DFT results

Fd-3m Si_(1−x)N_x with x = 1.56% (7.7×10²⁰ substitutional N atoms per cm³) (neutral dopants in a periodic supercell, lattice constants fixed at the undoped r2SCAN values, 3m site symmetry, without SOC) was studied in TASK on r²SCAN geometries (remark: not checked against measurements; another form is close in energy, and other methods may prefer it), where its VBM shift upon doping, with host-core alignment equals -0.035 eV, its spectral weight P_Km(k) of the valence band edge state equals 89 %, its N contribution to the valence band maximum equals 1.9 % and its valence-band-edge spin splitting ΔE_v (minority − majority) equals -0.019 eV.
Within transition-state theory on RPBE with r²SCAN+rVV10's prefactor, a homoepitaxial Mo adatom at a close-packed step of Mo(110), Sb solute atoms sitting in every other site of the step edge (remark: the same calculation in r2SCAN+rVV10 missed its lab check on barriers; the adatom is metastable, as it's lower once it enters or rearranges the surface; the added element's arrangement is assumed) is found to have a terrace hopping rate per path at 25 °C of 990 s⁻¹, a terrace hopping rate per path at 100 °C of 74000 s⁻¹, a terrace hopping rate per path at 250 °C of 1e+07 s⁻¹ and a terrace hopping rate per path at 400 °C of 1.5e+08 s⁻¹.
Within HSE06, interstitial Ca in diamond cubic Si (Fd-3m) (in its lowest form at each charge) is found to have an elastic dipole P at charge +2, Fermi level at the valence band maximum, with P_ij = P δ_ij (positive for expansion of the host) of 14.7 eV.
Within r²SCAN+rVV10, polar orthorhombic (Pca21) ZrO2 with Lu on 12.5% of the cation sites and compensating vacancies on 3.12% of the O sites (stress-free, one quasi-random Zr28Lu4O62 cell) (remark: not checked against measurements) is found to have a mean high-frequency relative permittivity of 4.89.
Within r²SCAN-D4//ωB97X-D3(BJ), the dissociation of HfCl4(NH3) into HfCl3(NH3) and Cl in the gas phase (remark: not checked against measurements) is found to have a ΔE_diss(0 K) of 5.18 eV.
The point defect Ga_{Si} in zinc-blende GeSi (ordered cell, defect charge -1, defect density 1e20 cm⁻³, scattering by free carriers not included) was studied in PBEsol (partly with r²SCAN force constants) + T-matrix and Boltzmann transport (remark: the same calculation in r2SCAN missed its lab check on dopants that give free carriers; the real, disordered material conducts heat much less well), where its mean defect-induced phonon scattering rate at 0.5 THz equals 0.0064 ns⁻¹, its mean defect-induced phonon scattering rate at 1 THz equals 0.13 ns⁻¹, its mean defect-induced phonon scattering rate at 1.5 THz equals 1.3 ns⁻¹, its mean defect-induced phonon scattering rate at 2 THz equals 30 ns⁻¹, its mean defect-induced phonon scattering rate at 3 THz equals 42 ns⁻¹ and its mean defect-induced phonon scattering rate at 4 THz equals 33 ns⁻¹.
LaAu2 (P6/mmm) (r2SCAN structure) was studied in r²SCAN + SOC (remark: the lattice has imaginary phonons at 295 K in one or more functionals), where its Fermi velocity averaged over the Fermi surface equals 5.96 ×10⁵ m/s.
Within rev-vdW-DF2, HCO adsorbed on Al-terminated γ-TiAl(110) (remark: this method missed its lab check; some starts fell apart, so it may be short-lived) is found to have a ΔE_form with CH4, H2O and H2 gases as the energy reference of 0.74 eV.
a neutral Co atom interacting with a neutral Ta atom in vacuum (lowest state found, positive when the dipole vector (− to +) points toward Ta) was studied in scalar-relativistic r²SCAN, where its dipole at 0.7 Å internuclear separation equals 3.16 D, its dipole at 0.8 Å internuclear separation equals 1.56 D, its dipole at 0.9 Å internuclear separation equals 1.73 D, its dipole at 1 Å internuclear separation equals 1.85 D, its dipole at 1.1 Å internuclear separation equals 1.96 D and its dipole at 1.2 Å internuclear separation equals 1.45 D.
Within ωB97M-V//ωB97X-D3(BJ), the gas-phase dissociation TeCl(SMe)⁻ → Te(SMe) + Cl⁻ (remark: not checked against measurements) is found to have a D(0 K) of 0.83 eV.
Within RPBE//rev-vdW-DF2, HI(a) + O(a) → OH(a) + I(a) on Rh(111) (remark: not checked against measurements) is found to have a reaction energy at infinite separation of the adsorbed species of -1.54 eV.
a Si dangling bond back-bonded to three N atoms near the interface of Si3N4 on the polar faces of GaN (1.0 Å deep in a-Si3N4 on N-face GaN (000-1), interface 2) was studied in HISS (remark: one site in one model; the same calculation in HSE06 missed its lab check), where its Fermi level position above the GaN VBM where the stable charge state changes between +1 and 0 equals 3.36 eV and its Fermi level position above the GaN VBM where the stable charge state changes between 0 and -1 equals 3.79 eV.
Within r²SCAN+rVV10, the etch reaction Co(s) + 2 HCl(g) + PMe3(g) → CoCl2(PMe3)(g) + H2(g) of bulk Co (P63/mmc) (remark: another spin state is close in energy) is found to have an overall reaction energy per removed atom of -0.65 eV.
The (111) CTB centred on an anion layer in PbSe (#225) (repeat distance 28 Å) was studied in TASK on r²SCAN geometries (remark: not checked against measurements), where its calculated band-gap shrinkage equals 0.084 eV, its VBM shift relative to the perfect crystal equals 0.028 eV and its conduction band minimum relative to that of the pristine bulk equals -0.056 eV.
Within PBEsol on r²SCAN geometries, Cu on C's site in WC (P-6m2) (rich limits set by the pure elements or spontaneous vacancies, ignoring other compounds) (remark: not checked against measurements) is found to have a heat of solution of bulk copper at the W-rich limit of 5.90 eV and a heat of solution of bulk copper at the C-rich limit of 6.39 eV.
The reaction O-[C4H12NSi]* + Mo(NMe2)4 → O-Mo(NMe2)3* + [C4H12NSi]NMe2 (Mo(NMe2)4 = tetrakis(dimethylamido)molybdenum) at a full inhibitor layer of bis(dimethylamino)dimethylsilane (bound by SiMe2(NMe2)2 + H* → SiC4H12N* + C2H7N; 1.8 per nm²) on amorphous Al2O3 film surface with an areal OH density of 7.2/nm² (slab cell with a surface area of 1.11 nm²) was studied in r²SCAN+rVV10 (remark: not checked against measurements; one patch of a glass that a learned potential made; the slab has a lower form), where its reaction energy between isolated reactants and isolated products equals 0.91 eV.
The reaction In* + F* + HCl(g) → InCl* + HF(g) at a top In atom (originally bonded to 6 F) on InF3 (01-12) (A = 1.17 nm² per surface cell) was studied in rev-vdW-DF2//r²SCAN+rVV10 (remark: not checked against measurements), where its reaction energy of the ligand's uptake equals -0.35 eV.
The Va_{O}–Al_{Si} complex in sinoite (Si2N2O) (q = +1, point group C1) was studied in RPBE at r²SCAN's lattice, where its average distance between the defect Al atom and 3 neighboring N atoms equals 1.766 Å.
the reaction in which water, assisted by HF, cleaves the B–F bond of [B(OH)3-F]⁻ in aqueous solution (1 M etchant, +3 explicit H2O, dissociative route) was studied in PBE0-D3(BJ)/SMD//B3LYP-D4 (remark: this method missed its lab check), where its ΔG of the reactant complex vs. separated reactants (25 °C) equals 4.5 kJ mol⁻¹, its Gibbs energy of the first transition state relative to the separated reactants (B-F breaks and H transfer, 25 °C) equals 33.1 kJ/mol, its Gibbs energy of the first intermediate relative to the separated reactants (with the bond broken and nothing in its place, 25 °C) equals -5.9 kJ/mol, its Gibbs energy ΔG at 25 °C of transition state 2 (2 hydrogen transfers) referenced to infinitely separated reactants equals 16.5 kJ mol⁻¹, its free energy of INT2 (bond broken, no replacement group bound) with respect to the isolated reactants at 25 °C equals -7.7 kJ mol⁻¹ and its ΔG‡ for B-O bond formation via TS3 measured from the separated reactants at 25 °C equals 29.8 kJ mol⁻¹.
Within scalar-relativistic r²SCAN, a neutral Ba atom interacting with a neutral W atom in vacuum (in the lowest electronic state located) is found to have a splitting between the two lowest-energy electron configurations found (R = 2.6 Å) of 0.22 eV.
Within PBE0-D3(BJ)//ωB97X-D3(BJ), gaseous Ir(NH2)⁺ (quartet, cation of: amidoiridium) (remark: the doublet is spin-contaminated, so the true gap may differ much) is found to have a ΔE_elec (doublet − quartet) of 0.25 eV.
Within HSE06 on r²SCAN geometries, an O atom (neighbours Zn at 1.94 Å (which has 4 O), Zn at 1.96 Å (5 O), In at 2.30 Å (5 O); 2.32 Å from the defect) at interstitial H (charge 0; as H on metal; nearest metals Zn at 1.8 Å, Zn at 1.9 Å, Ga at 2.5 Å, Zn at 2.8 Å and Ga at 3.2 Å) in amorphous InGaZnO4 quenched at 3 K/ps (remark: a learned potential made the glass; the structure isn't a minimum in HSE06; this form is never the stable one in HSE06) is found to have a ¹⁷O isotropic hyperfine coupling constant of -36.0 MHz, a smallest-magnitude principal value of the ¹⁷O hyperfine tensor of -2.0 MHz, an intermediate-magnitude ¹⁷O A-tensor principal component of -3.0 MHz and a principal ¹⁷O hyperfine coupling constant of largest magnitude of -103 MHz.
gaseous Rh(Me-amd)⁻ (quartet, anion of: (N,N'-dimethylacetamidinato)rhodium) was studied in ωB97X-D3(BJ) (remark: a ground state's spin is unsure), where its Rh–N distance (center to ligand) equals 2.279 Å and its angle between two Rh–N bonds equals 59 degrees.
The band of the symmetric N-C stretch of CH3 bonded to N (mixed with the rock of CH3 bonded to N; one mode per cell) at the reacting site before the step O-H* + O-SiMe2(NMe2)* → (O)2SiMe2* + HNMe2 (earlier: SiMe2(NMe2)2 binds at O-H and loses NMe2 as HNMe2) on amorphous SiO2 surface model (OH coverage = 4.1 nm⁻²) (A_cell = 1.5 nm²) was studied in rev-vdW-DF2 (remark: not checked against measurements; one small patch, and a learned potential made the glass), where its out-of-plane IR intensity per cell equals 0.0 km/mol.
Within PBEsol, wurtzite GaN with Zn on 12.5% of the cation sites and Zr on 12.5% of the cation sites (stress-free, one quasi-random Ga36Zn6Zr6N48 cell, uniform polarization reversal through the layered hexagonal structure) (remark: the same calculation in r2SCAN+rVV10 missed its lab check; real films switch at far lower fields) is found to have an intrinsic coercive field from the maximum slope of the switching path, forward of 24.1 MV/cm and an intrinsic E_c from the steepest slope of the path (backward) of 25.6 MV/cm.
Within PBE0-D3(BJ), gaseous As(iBu)Cl2 is found to have a molecular dipole moment of 3.07 D, an energy of the highest occupied molecular orbital of -7.54 eV, a calculated E_LUMO − E_HOMO of 6.19 eV, a zero-point vibrational energy (ZPVE) of 327.8 kJ mol⁻¹, an entropy at 298 K and standard pressure of 423 J/(mol K) and an ω of the strongest IR band (harmonic) of 3124 cm^-1.
The reaction MoCl5 → MoCl4* + Cl* at a full inhibitor layer of butylphosphonic acid (bound by BuPO3H2 + OH* → PC4H10O3* + H2O; 3.3 per nm²) on amorphous HfO2 film surface with an areal OH density of 6.7/nm² (lateral cell area 1.19 nm², under 10 Pa of gas) was studied in transition-state theory on r²SCAN+rVV10 (remark: not checked against measurements; an unconfirmed saddle; one patch of a glass that a learned potential made; with estimated vibrations), where its base-10 logarithm of the Arrhenius A factor for reaction from the adsorbed precursor state in s⁻¹ at 400 °C equals 10.7 and its lg(k/s⁻¹) for the reaction starting from the adsorbed state, 400 °C equals 3.8.
Within r2SCAN, one N atom replacing one O atom in amorphous In-Ga-Zn oxide (In:Ga:Zn atomic ratio 1:3:2) (O site, d(Ga–O) = 1.84, 1.85 Å and d(Zn–O) = 1.99 Å in the defect-free cell) (remark: a learned potential made the glass; not checked against measurements, and a related check on crystals missed; the RPA puts such levels lower in energy; one site in one model) is found to have a trap depth E_c − E_t (-1/+1) of 0.88 eV.
Within LAK on r²SCAN geometries, a Ga atom (neighbours O at 1.85, 1.88, 1.89, 1.92 and 2.22 Å; nearest metal Ga at 2.80 Å; 4.99 Å from the defect) at an O vacancy (charge +1; the missing O was bonded to 3 Ga; nearest metals Ga at 1.6 Å, Ga at 2.8 Å, Ga at 2.9 Å, Ga at 3.2 Å and Ga at 3.3 Å) in a-Ga2O3 (remark: not checked against measurements; a learned potential made the glass; the isotropic part lacks core polarization; this form is never the stable one in HSE06) is found to have a Fermi contact term of the ⁶⁹Ga nucleus of 73.0 MHz, a principal value of A(⁶⁹Ga) with the smallest magnitude of 70.5 MHz, a ⁶⁹Ga HFC tensor principal value of intermediate magnitude of 70.8 MHz and a ⁶⁹Ga hyperfine principal value (largest in magnitude) of 77.9 MHz.
Within rev-vdW-DF2, substitutional Mo on one Si site 1.9 Å below the Si-terminated TaSi2(10-12) surface is found to have a height of Mo relative to the top atomic plane of the clean surface of -1.96 Å, an off-site displacement of Mo of 0.20 Å, a d_min(Mo–Ta) of 2.59 Å, a d_min(Mo–Si) of 2.62 Å, a Bader net atomic charge Q(Mo) of -0.05 e and a maximum displacement of the host atoms of 0.18 Å.
Within LAK + Boltzmann transport with a constant mean free path, SrAl2H2 (#164) (at the r2SCAN equilibrium geometry) (remark: not checked against measurements; its Fermi surface is small, so slight doping could change this greatly) is found to have a Δρ_⊥/ρ_0 (orbital, averaged over three axes, Bλ = 100 T·nm) of 3.2 %, a Δρ_⊥/ρ_0 (orbital, averaged over three axes, Bλ = 1000 T·nm) of 190 %, an orbital contribution to the longitudinal magnetoresistance at Bλ = 100 T nm, averaged over x, y and z of 0.98 % and an orbital contribution to the longitudinal magnetoresistance at Bλ = 1000 T nm, averaged over x, y and z of 27 %.
Within r²SCAN-D4//ωB97X-D3(BJ), an intermediate of the gas-phase ligand exchange Ni(CH2CHCH2)Cp + Al(CH3)3 → Ni(CH3)Cp + Al(CH2CHCH2)(CH3)2 (singlet, with both the old and the new bonds) (remark: not checked against measurements) is found to have a relative enthalpy at 298 K (vs. separated reactants) of -8.0 kJ mol⁻¹.